DFT results

Crystal, System, Functional, Remark, Result
gas-phase reaction Mg(OMe)2 + NH3 → Mg(NH2)(OMe) + MeOH, -, PBE0-D3(BJ), not checked against measurements; the saddle lies below the separated products; the reactants first form a complex; the barrier from the reactants' complex may be much higher, "Δ‡H (one step, 298 K, from separated reactants) -41.4 kJ mol⁻¹; single-step activation entropy from isolated reactants at T = 298 K, p = 1 bar -132 J/(mol K)"
gas-phase reaction HfCl4 + Si(NH2)4 → Hf(NHSi(NH2)3)Cl3 + HCl, second reactant: a molecular model of an amino group; surface modeled: silicon nitride, PBE0-D3(BJ)//ωB97X-D3(BJ), "not checked against measurements; the saddle lies below the separated products; another of the model's groups binds in the highest saddle, which may lie too low", enthalpy barrier at 298 K with respect to the free reactants on the singlet potential energy surface -21.7 kJ mol⁻¹
gas-phase reaction SiH2Br2 → SiBr2 + H2, -, r²SCAN-D4//PBE0-D3(BJ), the same calculation in ωB97M-V missed its lab check, enthalpy of activation at 298 K (one step) 273.7 kJ mol⁻¹
gas-phase ligand-exchange reaction In(CH3)3 + SiH3N(CH3)2 → In(N(CH3)2)(CH3)2 + SiH3CH3, -, ωB97M-V//ωB97X-D3(BJ), not checked against measurements, enthalpy barrier at 298 K with respect to the free reactants on the singlet potential energy surface 57.4 kJ mol⁻¹